Computed values

[RPBE//rev-vdW-DF2] the reaction Ru(CH2CHCHCH2)(PhEt)(g) → Ru(s) + PhEt(g) + CH2CHCHCH2(g), PhEt: ethylbenzene (remark: this method missed its lab check, putting depositions too far uphill): reaction energy (electronic) = -1.07 eV, reaction free energy ΔG(T = 200 °C, p_i = 1 bar for each gas) = -2.04 eV, reaction free energy ΔG(T = 300 °C, p_i = 1 bar for each gas) = -2.23 eV, reaction free energy ΔG(T = 400 °C, p_i = 1 bar for each gas) = -2.42 eV
[r2SCAN+rVV10//rev-vdW-DF2] the reaction MoO2F2(g) + 3/2 HCHO(g) → Mo(s) + 3/2 CO2(g) + 1/2 H2O(g) + 2 HF(g) (remark: this method missed its lab check, putting depositions too far uphill): reaction energy (electronic) = -0.19 eV, reaction free energy ΔG(T = 200 °C, p_i = 1 bar for each gas) = -0.89 eV, reaction free energy ΔG(T = 300 °C, p_i = 1 bar for each gas) = -1.05 eV, reaction free energy ΔG(T = 400 °C, p_i = 1 bar for each gas) = -1.21 eV